1. gaseous CFBrI, name: bromofluoroiodomethyl radical: B2GP-PLYP-D3(BJ)//ωB97X-D3(BJ) AIE 7.77 eV
2. gaseous RuF3Cl, name: chlorotrifluororuthenium: ωB97M-V//ωB97X-D3(BJ) (remark: not checked against measurements; a ground state's spin is unsure) AIE 10.82 eV, electron affinity (vertical) 4.19 eV, EA_adiab 4.67 eV
3. gaseous (CH3)3SiOSi(CH3)2OSi(CH2)(CH3)2: ωB97M-V//ωB97X-D3(BJ) (remark: not checked against measurements) adiabatic ionisation potential (AIP) for forming the rearranged cation 5.75 eV
4. gaseous FeOF2, name: difluorooxoiron: r2SCAN-D4//ωB97X-D3(BJ) (remark: not checked against measurements; a ground state's spin is unsure) AIE 11.23 eV
5. gaseous SiClBr2, name: dibromochlorosilyl radical: r2SCAN-D4//ωB97X-D3(BJ) AIE 7.79 eV
6. gaseous IrCl2Br, name: bromodichloroiridium: ωB97M-V//ωB97X-D3(BJ) (remark: not checked against measurements; a ground state's spin is unsure) AIE 9.59 eV, EA_adiab 3.54 eV, first VDE of the corresponding monoanion 3.67 eV
7. gaseous SiF(NHtBu), name: (tert-butylamido)fluorosilicon: ωB97M-V//ωB97X-D3(BJ) (remark: not checked against measurements) AIE 8.74 eV
8. gaseous S(NEt2), name: (diethylamido)sulfur: ωB97M-V//ωB97X-D3(BJ) (remark: not checked against measurements) AIE 7.43 eV